First-principles data

r2SCAN gives TlGa₃B₄O₁₂ in R-3, No. 148 an E_form of -2.18 eV per atom.
r2SCAN+rVV10 gives Al₃AsP₂ in Cmc2₁, No. 36 an E_form of -0.68 eV per atom.
r2SCAN predicts that Ti5O7 in C2/m has an E_form of -3.08 eV per atom.
r2SCAN gives Sc3ZrC3 in I4132 an E_form of -0.71 eV per atom.
r2SCANh predicts that Ga₆In₇SbP₁₄ in R3, No. 146 has an E_form of -0.35 eV per atom.
r2SCAN gives Al₂Mg₂₁O₂₄ in C2/m, No. 12 an E_form of -2.96 eV per atom.
r2SCAN+rVV10 gives BiSnGa in I4mm, No. 107 an E_form of 0.18 eV per atom.
r2SCAN gives AlNiGd₃O₇ in P6₃, No. 173 an E_form of -3.19 eV per atom.